Computed values

* CMoTi [P3m1]: WC DOS within ~0.2 eV of E_F 0.638 states/eV per atom, average Fermi velocity 2.062 10⁵ m/s
* HgLuSn [F-43m]: r²SCAN DOS within ~0.2 eV of E_F 0.577 states/eV per atom, average Fermi velocity 6.221 10⁵ m/s